First-principles data

Within r2SCAN meta-GGA, I at the S position (I_S) (site 2 of 2) in Cd5S2SeTe2 in Cm (1/6 substitution) is found to have an energy of substitution of 1.0 eV.